First-principles data

1. copper, Cr$_\text{Cu}$ defect, sublattice concentration 1/27: PBEsol+DMFT largest lasting moment of a d shell in the paramagnet 3.931 μB, largest instantaneous moment of a d shell 4.065 μB
2. FeNi$_6$Ag (P4/mmm), Al$_\text{Fe}$ defect, sublattice concentration 1/4: PBEsol+DMFT largest lasting moment of a d shell in the paramagnet 2.426 μB, largest instantaneous moment of a d shell 2.690 μB
3. NbPd$_6$Zn (P4/mmm), neutral Nb$_\text{Zn}$ defect, supercell of 32 atoms: PBEsol+DMFT largest lasting moment of a d shell in the paramagnet 0.125 μB, largest instantaneous moment of a d shell 1.747 μB
4. MnCuZn$_6$ (P4/mmm): PBEsol+DMFT largest lasting moment of a d shell in the paramagnet 2.793 μB, largest instantaneous moment of a d shell 3.050 μB
5. ScV2Ga4 (I4/mmm), neutral Ga vacancy, 28-atom cell: PBEsol+DMFT largest lasting moment of a d shell in the paramagnet 0.524 μB, largest instantaneous moment of a d shell 1.995 μB
6. Y$_2$Mn$_3$FeGe$_4$ (C222): PBEsol+DMFT largest lasting moment of a d shell in the paramagnet 2.417 μB, largest instantaneous moment of a d shell 2.880 μB
7. TcCl3 (C2/m), sheet, 1 layer: PBEsol+DMFT largest lasting moment of a d shell in the paramagnet 0.740 μB, largest instantaneous moment of a d shell 1.666 μB, mass enhancement of the quasiparticles 1.794
8. TiCu$_2$Al (Fm-3m): PBEsol+DMFT largest lasting moment of a d shell in the paramagnet 0.144 μB, largest instantaneous moment of a d shell 1.661 μB
9. YMn2Al5 (I4/mmm): PBEsol+DMFT largest lasting moment of a d shell in the paramagnet 2.690 μB, largest instantaneous moment of a d shell 3.062 μB
10. MnAuZn$_6$ (P4/mmm), Ni$_\text{Au}$ defect, sublattice concentration 1/4: PBEsol+DMFT largest lasting moment of a d shell in the paramagnet 2.844 μB, largest instantaneous moment of a d shell 3.084 μB
11. KMnCl3 (P-1), Cr substituting for Mn, 1 in 6: PBEsol+DMFT largest lasting moment of a d shell in the paramagnet 4.852 μB, largest instantaneous moment of a d shell 4.867 μB
12. HMnNiO$_3$ (Cmc2$_1$), Al$_\text{Mn}$ defect, sublattice concentration 1/4: PBEsol+DMFT largest lasting moment of a d shell in the paramagnet 3.920 μB, largest instantaneous moment of a d shell 3.999 μB